Calculated properties

According to RPBE, NaCl [Fm$\bar{3}$m, No. 225] (in tension along [100], other stresses relaxed) has a true tensile stress σ at ε = 1% of 0.29 GPa, a true tensile stress σ at ε = 2.5% of 0.65 GPa, a true tensile stress σ at ε = 5% of 1.09 GPa, a true tensile stress σ at ε = 7.5% of 1.37 GPa, a true tensile stress σ at ε = 8.1% of 1.42 GPa and a true tensile stress σ at ε = 8.8% of 1.46 GPa. At the optB88-vdW//rev-vdW-DF2 level, Rh(CH2CHCHCH2)Cp adsorbed on Rh(211) precovered with 7.9 NH per nm² (1.78 nm² cell) (remark: the same calculation in rev-vdW-DF2 missed its lab check on clean surfaces) shows a formation energy (against Rh(CH2CHCHCH2)Cp(g)) of -1.15 eV. At the rev-vdW-DF2 level, atomic Br adsorbed on Si-terminated TaSi$_{2}$(10$\bar{1}$2) precovered with 7.9 Br per nm² (1.53 nm² cell) (remark: the surface itself rearranges; the layer rearranges into a higher form than its reference, and a lower one may exist; an adsorbed state may be short-lived; the layer has a lower arrangement that the search missed; may include a further rebuilding of the surface) shows a nearest-neighbour Br_ads–Si_surf distance of 2.32 Å and a nearest-neighbour Br_ads–Ta_surf distance of 2.85 Å. According to RPBE//rev-vdW-DF2, the reaction NiCp(NO)* → Ni(cyclo[CCHCHCHCH])(NO)* + H* on Al/Ni-terminated NiAl(110) precovered with 10.7 H per nm² (0.94 nm² cell) (remark: the layer rearranges into a higher form than its reference, and a lower one may exist; the barrier may be too high, as the path starts above the reactants' lowest state) has an activation barrier relative to the adsorbed reactant of 2.34 eV. According to r2SCAN meta-GGA, a Ga atom (neighbours O at 1.85, 1.86, 1.92 and 2.00 Å; nearest metal In at 3.15 Å; 2.06 Å from the defect) at an O vacancy (charge +1; the missing O was bonded to 3 Ga; nearest metals Ga at 1.8 Å, Ga at 2.1 Å, Ga at 3.0 Å, Zn at 3.1 Å and Ga at 3.5 Å) in In-Ga-Zn oxide (amorphous, 1:4:1 metal atomic ratio) (remark: a learned potential made the glass; this form is never the stable one in HSE06) has an integrated s spin density within the atom's PAW sphere of 0.012 electrons, a p-projected spin density integrated over the atomic PAW sphere of 0.010 electrons and a d-projected spin population within the atomic PAW sphere of 0.007 electrons. According to r2SCAN-D4/SMD//B3LYP-D4, the aqueous cleavage of the Ge-O bond of GeH(SiH3)2-OH (a cluster model of SiGe) by HF2⁻ (3 further explicit waters, etchant at 1 mol/L, associative path) (remark: this method missed its lab check) has a maximum Gibbs energy rise from the reactants or any minimum to a later transition state at 25 °C of 46.4 kJ mol⁻¹ and a log10 of the reaction rate per bond in 1/s from the Eyring equation at 25 °C with 1 M etchant of 4.7. According to r2SCAN+rVV10, a Zr atom (bonded to 3 N, H and 5 C, and to O of the surface) of intact adsorbed ZrCp(NMe2)3 on bare monoclinic-phase ZrO$_{2}$ ($\bar{1}$11) substrate (coverage 0.75 per nm²) has a height along the surface normal, measured from the adsorbate-free slab's topmost heavy atom of 1.9 Å. At the B2GP-PLYP-D3(BJ)//ωB97X-D3(BJ) level, the gas-phase ion-pair formation e⁻ + Hf(OMe)4(OMe2) → Hf(OMe)4⁻ + Me2O⁺ + e⁻ (remark: not checked against measurements) shows a thermochemical threshold at 0 K of 11.17 eV. According to HSE06 on r2SCAN geometries, an O atom (bonded to 2 In and 1 Zn; 3.49 Å from the defect) at interstitial H (charge +1; as a hydroxyl; nearest metals Ga at 2.5 Å, In at 2.6 Å, In at 2.7 Å, Ga at 2.9 Å and Zn at 3.0 Å) in In-Ga-Zn oxide (amorphous, 1:1:2 metal atomic ratio) (remark: such values missed their lab check; a learned potential made the glass) has a ¹⁷O C_Q of 5.84 MHz. At the G0W0@ωB97X-D3(BJ)//ωB97X-D3(BJ) level, gaseous RuOF3 (name: trifluorooxoruthenium) (remark: not checked against measurements) shows a BE of occupied level 13 (levels counted from the highest, degeneracies grouped) of 18.1 eV, a BE of occupied level 14 (levels counted from the highest, degeneracies grouped) of 31.4 eV and a BE of occupied level 15 (levels counted from the highest, degeneracies grouped) of 36.3 eV. At the transition-state theory on ωB97M-V//r2SCAN+rVV10 level, the reaction O-VOCl2* + NH3 → O-VOCl(NH2)* + HCl (co-reactant's ligand exchange; following O-H* + VOCl3 → O-VOCl2* + HCl; the grafted V is bonded to one O of the surface) on α-cristobalite SiO$_{2}$(101) terminated by 4.9 non-geminal single silanol groups per nm² (1.63 nm² cell) (remark: r2SCAN+rVV10 missed its lab check on barriers; the products lie above the transition state) shows a log10(k/s⁻¹) from the adsorbed state at 300 °C of 3.9 and a log10(k/s⁻¹) from the adsorbed state at 400 °C of 5.2. According to CCSD(T)//ωB97X-D3(BJ), gaseous SbMe2(OSiMe3) (name: dimethyl(trimethylsiloxo)antimony) (remark: not checked against measurements) has a VIE of 8.55 eV and an IP_ad of 8.05 eV. According to r2SCAN meta-GGA, gold substituting for aluminum (AuAl) in wurtzite AlN [P6$_{3}$mc, No. 186] (net spin 2 μB at charge 0 and 1 μB at charge -1) (remark: such barriers missed their lab check, and real ones can be far lower) has a hole capture barrier from Marcus theory (initial charge state -1) of 0.56 eV. At the HSE06//r2SCAN+rVV10 level, the reaction HF(g) → HF(surface, split or whole) on Ge(110), with one H on each top Ge atom, after adsorbing 0.7 HF per nm² (1.36 nm² cell) (remark: r2SCAN+rVV10 missed its lab check on metals; a rebuilt layer, which a real surface needn't reach) shows a coverage-averaged reaction energy, 0 → this coverage of 0.33 eV. At the r2SCAN meta-GGA level, (0001) cleavage of PtCoO$_{2}$ [R$\bar{3}$m, No. 166] (delafossite structure, cut between atomic planes 2.00 Å apart, with O outermost on one side and Pt on the other) shows a broken-bond density of 14.5 per nm² and a longitudinal elastic constant normal to the plane of 707 GPa. According to HSE06 on r2SCAN geometries, an In atom (bonded to 5 O; 3.68 Å from the defect) at an O vacancy holding one H (charge +1; as H on metal; the missing O was bonded to 2 In and 1 Ga; nearest metals In at 1.9 Å, Ga at 2.0 Å, In at 2.5 Å, In at 3.4 Å and In at 3.4 Å) in a-InGaO (In:Ga = 2:1) (remark: such values missed their lab check, which had only other elements; a learned potential made the glass) has a ¹¹⁵In quadrupolar coupling constant C_Q of -196 MHz.